| compound | symmetry | system | functional | remark | result |
|---|---|---|---|---|---|
| CoNi₅ | C2/m | +1% isotropic strain within the (001) plane | PET-OMat-S (machine-learned potential) | - | atomic volume 10.9 Å3/atom |
| CaH₆IrNa | P4/nmm | - | HSE | - | atomic volume 10.6 Å3/atom |
| FeP₂Ta₆ | P-62m | - | vdW-DF-cx | - | DOS near E_F (about ±0.2 eV) 0.696 states/eV per atom |
| NbSe₅W | P2₁/m | +1.6% isotropic strain within the (100) plane | r²SCAN+rVV10 | - | atomic volume 22.4 Å3/atom |
| O₄SnSr₂ | P4₂/ncm | +3.6% isotropic strain within the (001) plane | GGA-PBEsol | - | electron effective mass m* 0.40 m_e |
| N₂NbO₄Sr₂Ta | P4cc | - | GGA-PBEsol | - | atomic volume 13.0 Å3/atom |
| Ti2TaMoC3 | P-1 | -1% biaxial strain in the (010) plane | HSE | - | atomic volume 11.4 Å3/atom |
| RuSbZr | P31m | - | PET-OMat-S (machine-learned potential) | - | atomic volume 19.4 Å3/atom |
| In₂Ni₄Sb₂Ti₃Zr | C2 | - | r²SCAN | - | formation enthalpy -0.58 eV/atom |
| SSeSi₄Te₂Zr₄ | I4mm | - | GGA-PBEsol | - | atomic volume 19.3 Å3/atom |
| O₄PtSn | Cmmm | - | HSE | doubtful | harmonic mean of the directional hole effective masses 1.481 m_e |
| Mg₅Se₃Te₃Zn | P3m1 | under biaxial strain of +1.5% in the (11-20) plane, other dimensions fixed | HLE17 | - | electron effective mass m* 0.23 m_e |
| In₂RbSe₄Tl | P-6m2 | - | GGA-PBEsol | - | atomic volume 27.2 Å3/atom |
| Ag₂In₂STe₃ | C2 | - | r²SCAN | - | calculated minimum vertical band gap 0.593 eV |
| MoN₃Y | Ama2 | - | evGW0@r²SCAN | - | calculated electronic band gap 2.07 eV |
| GaMn₂Re | Fm-3m | - | vdW-DF-cx | - | formation enthalpy -0.05 eV/atom |
| CHf₂Mg₂ | R-3m | - | HSE | - | wavenumber of the lowest-lying optical phonon at the Brillouin zone centre (negative if imaginary) 37.43 cm-1 |
| Li2CdTe2 | P21/m | at 1.5 GPa | evGW@r²SCAN | - | calculated minimum vertical band gap 2.146 eV |
| C₅₄H₅₈Sn₂ | P-1 | - | LDA | - | calculated minimum vertical band gap 0.687 eV |
| CoCuLuP₂ | I-4m2 | - | r²SCAN | - | formation enthalpy -0.78 eV/atom |
| C₂Cl₄N₃P | Cmcm | under 1 GPa | r²SCAN+rVV10 | - | atomic volume 17.9 Å3/atom |
| SiTe₂ | I4/mcm | - | TASK | - | electron effective mass m* 0.46 m_e |
| Co₂MgTa | Fm-3m | same cell size and shape as MgTaRu₂ | GGA-PBEsol | - | DOS near E_F (about ±0.2 eV) 0.501 states/eV per atom; average band velocity magnitude at E_F 3.486 10⁵ m/s; spin polarisation near the Fermi level 73.18 %; isotropic shear modulus μ (Hill approximation) 63.12 GPa; polycrystalline Young's modulus (Hill) 158.2 GPa; C11 188.1 GPa |
| Ti6NiAl | Pm-3 | -0.5% biaxial strain in the (001) plane | PET-OMAD-S (machine-learned potential) | - | strain energy 0.544 meV/atom; average in-plane stress (tensile positive) -1.151 GPa |